{"compound": "amorphous-phase InGaZnO4", "system": "Ga atom (neighbours O at 1.82, 1.85, 1.87 and 1.91 Å; nearest metal Ga at 3.04 Å; 4.22 Å from the defect) at an O vacancy (charge +1; the missing O was bonded to 1 In and 2 Ga; nearest metals Ga at 2.2 Å, In at 2.3 Å, Ga at 2.9 Å, In at 2.9 Å and Zn at 3.6 Å)", "method": "LAK on r²SCAN geometries", "remark": "a learned potential made the glass; this form is never the stable one in HSE06", "net s spin on the atom (in its PAW sphere) [electrons]": 0.003, "net p spin on the atom (in its PAW sphere) [electrons]": 0.004, "net d spin on the atom (in its PAW sphere) [electrons]": 0.001}